{"compound": "ZrN", "space_group": "#194", "method": "GGA-PBEsol", "bulk resistivity at room temperature [μΩ-cm]": 13.9, "measured": "ZrN (fcc, Fm-3m): resistivity = 21 μΩ cm"}
{"compound": "MgHf3B8", "space_group": "#191", "method": "r²SCAN", "bulk resistivity at room temperature [μΩ-cm]": 7.3}
{"compound": "ScZrN2", "space_group": "#141", "method": "GGA-PBEsol", "bulk resistivity at room temperature [μΩ-cm]": 11.6}
{"compound": "Sc4HfN5", "space_group": "#87", "method": "r²SCAN", "bulk resistivity at room temperature [μΩ-cm]": 11.0}
{"compound": "Pd2Cu3", "space_group": "#83", "method": "r²SCAN", "bulk resistivity at room temperature [μΩ-cm]": 2.6}
{"compound": "V3NiB5", "space_group": "Cmcm", "method": "r²SCAN", "bulk resistivity at room temperature [μΩ-cm]": 33.2}
{"compound": "TiOs3B8", "space_group": "#194", "method": "r²SCAN", "bulk resistivity at room temperature [μΩ-cm]": 10.9}
{"compound": "Nd2ReC2", "space_group": "#62", "method": "r²SCAN", "bulk resistivity at room temperature [μΩ-cm]": 66.8}
{"compound": "Ti5HgB8", "space_group": "#187", "method": "r²SCAN", "bulk resistivity at room temperature [μΩ-cm]": 11.3}
{"compound": "K2Au3", "space_group": "Immm", "method": "r²SCAN", "bulk resistivity at room temperature [μΩ-cm]": 16.2}
{"compound": "HfTi4B4C3", "space_group": "P-3m1", "method": "r²SCAN", "bulk resistivity at room temperature [μΩ-cm]": 8.8}
{"compound": "Ti3BeB5", "space_group": "#74", "method": "r²SCAN", "bulk resistivity at room temperature [μΩ-cm]": 16.6}
{"compound": "Ca2N", "space_group": "#166", "method": "GGA-PBEsol", "bulk resistivity at room temperature [μΩ-cm]": 11.0}
{"compound": "Ti8C4N3", "space_group": "C2/m", "method": "r²SCAN", "bulk resistivity at room temperature [μΩ-cm]": 24.6}
{"compound": "TiV2C3", "space_group": "C2/m", "method": "r²SCAN", "bulk resistivity at room temperature [μΩ-cm]": 38.9}
{"compound": "Sc2O", "space_group": "#227", "method": "r²SCAN", "bulk resistivity at room temperature [μΩ-cm]": 79.9}